DFT results

Hf5ZnSb3 (P63/mcm), neutral Zn vacancy, 36-atom cell by optPBE-vdW -> D(E) averaged from about 0.4 eV below to about 0.4 eV above EF 0.560 states/eV per atom
Sr4Ca3Zn2 (C2/m), (010) surface, 8.5 Å film by DFT-PBEsol -> D(E) averaged from about 0.2 eV below to about 0.2 eV above EF 1.288 states/eV per atom
Ba3SrAu4 (No. 229) by DFT-HSE06 -> D(E) averaged from about 0.4 eV below to about 0.4 eV above EF 0.665 states/eV per atom
CuNiIrS4 (No. 74), Rh on the Ir site, site fraction 1/4 by r2SCAN+SOC (remark: doubtful: it includes the strain energy of another functional's geometry) -> substitution energy E_sub -0.25 eV
Mn2CrGeS6 (No. 146), neutral Ge self-interstitial, supercell of 30 atoms by MS-B86bl -> D(E) averaged from about 0.4 eV below to about 0.4 eV above EF 0.414 states/eV per atom, spin polarization near the Fermi level -25.21 %, net spin magnetization integrated over the cell 21.12 Bohr magnetons, maximum spin magnetic moment on a single atom 3.330 Bohr magnetons
KTlTe5 (No. 8), Ba on the K site, site fraction 1/4 by DFT-r2SCAN -> a 11.24 angstrom, b-axis length 8.971 angstrom, unit cell dimension c 5.641 angstrom, avg. dopant–NN distance (9 neighbors) 3.668 angstrom, relative change in volume per atom -1.125 %
Sc2NiAg (110) (No. 123), film 9.0 angstroms in thickness by r2SCAN+rVV10 -> γ_surf 1.44 J/m²
VIn15 (Fmm2), middle pair by DFT (LDA) -> D(E) averaged from about 0.4 eV below to about 0.4 eV above EF 0.552 states/eV per atom, spin polarization near the Fermi level 12.79 %, net spin magnetization integrated over the cell 5.693 Bohr magnetons, maximum spin magnetic moment on a single atom 2.958 Bohr magnetons